First-principles data

According to PET-OMat-S (machine-learned potential), Au3Pd4V [Fmmm] (-3% biaxial strain in the (001) plane, other dimensions held) has an energy relative to the unstrained cell of 32.75 meV/atom and a mean in-plane stress, positive in tension of -11.93 GPa.
According to SevenNet-0 (machine-learned potential), AgCu3V6 [Amm2] (+1% biaxial strain in the (100) plane) (remark: doubtful: it relaxed to a cell whose proportions differ from the given one's by over 8%) has an energy relative to the unstrained cell of 1.814 meV/atom and a mean in-plane stress, positive in tension of 2.087 GPa.
According to SevenNet-l3i5 (machine-learned potential), CuTbAs2 [P4/nmm] (+1.5% biaxial strain in the (001) plane, other dimensions held) has an energy relative to the unstrained cell of 5.460 meV/atom and a mean in-plane stress, positive in tension of 2.963 GPa.
According to r2SCAN, GeSi2O6 [C222] (+1.6% biaxial strain in the (001) plane, other dimensions held) has an energy relative to the unstrained cell of 5.253 meV/atom and a mean in-plane stress, positive in tension of 4.054 GPa.
According to r2SCAN, In7GaSb8 [P-4m2] (+1.6% uniaxial strain along [110], other dimensions held) has an energy relative to the unstrained cell of 1.576 meV/atom and a uniaxial stress, positive in tension of 0.975 GPa.
At the PBEsol level, Pb6CdSTe6 [R3m] (-1% biaxial strain in the (0001) plane) shows an energy relative to the unstrained cell of 1.317 meV/atom and a mean in-plane stress, positive in tension of -0.659 GPa.
At the SevenNet-l3i5 (machine-learned potential) level, Ca6SnSiO2 [P4/mmm] (-2.4% biaxial strain in the (110) plane) shows an energy relative to the unstrained cell of 9.307 meV/atom and a mean in-plane stress, positive in tension of -3.006 GPa.
At the PET-OMat-S (machine-learned potential) level, Au6MnHf [C2/m] (+3.6% uniaxial strain along [010]) shows an energy relative to the unstrained cell of 4.793 meV/atom and a uniaxial stress, positive in tension of 2.541 GPa.
According to EAM (force field), AlFe3 [I4/mmm] (-3% biaxial strain in the (001) plane) has an energy relative to the unstrained cell of 15.21 meV/atom and a mean in-plane stress, positive in tension of -6.344 GPa.
At the PET-OMAD-S+D3(BJ) (machine-learned potential) level, B1 RbF (-1% uniaxial strain along [001]) shows an energy relative to the unstrained cell of 0.460 meV/atom and a uniaxial stress, positive in tension of -0.720 GPa.
According to PET-MAD-S 1.6 (machine-learned potential), Sn2Li2La3 [Immm] (-1.2% biaxial strain in the (001) plane) has an energy relative to the unstrained cell of 2.337 meV/atom and a mean in-plane stress, positive in tension of -1.007 GPa.
According to MACE-MPA-0 (machine-learned potential), LaPtAu2 [C2/c] (+2.4% uniaxial strain along [100], other dimensions held) has an energy relative to the unstrained cell of 4.750 meV/atom and a uniaxial stress, positive in tension of 2.763 GPa.
According to PBEsol, Ga3In5P4As4 [Cm] (+1.5% biaxial strain in the (010) plane) has an energy relative to the unstrained cell of 4.430 meV/atom and a mean in-plane stress, positive in tension of 1.908 GPa.
At the r2SCAN level, U2Cs2O7 [C2/m] (+2.25% biaxial strain in the (001) plane, other dimensions held) shows an energy relative to the unstrained cell of 12.49 meV/atom and a mean in-plane stress, positive in tension of 4.234 GPa.
According to PET-MAD-S 1.6 (machine-learned potential), rhombohedral perovskite AlBiO3 (-1.2% uniaxial strain along [11-20]) has an energy relative to the unstrained cell of 1.266 meV/atom and a uniaxial stress, positive in tension of -2.916 GPa.
At the PET-OMAD-S (machine-learned potential) level, γ-MoC [P-6m2] (+3.6% shear strain between [0001] and [11-20]) shows an energy relative to the unstrained cell of 8.821 meV/atom and a shear stress of 7.659 GPa.
According to SevenNet-0 (machine-learned potential), Hg2Cs2Br2I3Cl [Pm] (+1.6% uniaxial strain along [001]) has an energy relative to the unstrained cell of 1.327 meV/atom and a uniaxial stress, positive in tension of -0.028 GPa.
According to EAM (force field), Cu3AgCo [R3m] (-3% biaxial strain in the (0001) plane, other dimensions held) has an energy relative to the unstrained cell of 21.21 meV/atom and a mean in-plane stress, positive in tension of -9.406 GPa.
According to PET-OMat-S (machine-learned potential), Ni5Mn3 [Cmmm] (+2% uniaxial strain along [010]) has an energy relative to the unstrained cell of 1.650 meV/atom and a uniaxial stress, positive in tension of 2.384 GPa.
At the PET-OMat-S (machine-learned potential) level, stannite CdCu2GeSe4 [I-42m] (+2% biaxial strain in the (001) plane, other dimensions held) shows an energy relative to the unstrained cell of 7.116 meV/atom and a mean in-plane stress, positive in tension of 2.271 GPa.
At the PET-OMat-S (machine-learned potential) level, SrCu2O3 [Pmmn] (-3% uniaxial strain along [001], other dimensions held) shows an energy relative to the unstrained cell of 4.035 meV/atom and a uniaxial stress, positive in tension of -3.195 GPa.
At the EAM (force field) level, PtCu3 [Pm-3m] (+2% biaxial strain in the (110) plane, other dimensions held) shows an energy relative to the unstrained cell of 9.740 meV/atom and a mean in-plane stress, positive in tension of 6.122 GPa.
At the GFN1-xTB (tight binding) level, alpha-Si3N4 [P31c] (+5.4% shear strain between [0001] and [11-20]) shows an energy relative to the unstrained cell of 8.538 meV/atom and a shear stress of 4.434 GPa.
According to PET-MAD-S 1.6+D3(BJ) (machine-learned potential), Pt2Hf2S3Se5 [P3m1] (+1% uniaxial strain along [1-100]) has an energy relative to the unstrained cell of 0.833 meV/atom and a uniaxial stress, positive in tension of 1.188 GPa.